DFT results

scalar-relativistic Hartree-Fock run on free pair of neutral arsenic and iodine atoms, most stable electronic state found within the spin-unrestricted approach (remark: unlike r2SCAN's) finished: net number of unpaired spins (0.35 Å apart) = 2, net number of unpaired spins (0.4 Å apart) = 2, net number of unpaired spins (0.45 Å apart) = 4
RPBE//r²SCAN+rVV10 run on slab of GaN(10-10) with one OH adsorbed at each top-layer Ga site and one H at each top-layer N site, etch step *Ga + *OH + HCl(g) → *Ga-Cl + H2O(g) (HCl turning OH into H2O), 0.99 nm² surface cell (remark: not checked against measurements) finished: reaction energy (from the separated reactants to the separated products) = -0.45 eV, reaction energy (from the separated reactants to the adsorbed products, before desorption) = -0.58 eV, desorption energy of the gaseous product = 0.13 eV
DFT (r2SCAN) run on Zn₂SnO₄ (zinc tin oxide) in P4₁22, Cu-for-Zn substitution, Wyckoff 4a site, 6-fold coordinated by O, mean neighbour distance 2.13 Å (remark: this charge state isn't settled) finished: distance from the Cu atom to its nearest neighbour, O (charge +1) = 2.00 Å, displacement of the Cu atom from the lattice site (charge +1) = 0.10 Å
HSE06 on r²SCAN geometries run on InP in F-43m, in shear on (111) along [11-2], other stresses relaxed (remark: on a coarse k-mesh that may miss the band edges) finished: band gap (at r2SCAN's highest stress) = 0.00 eV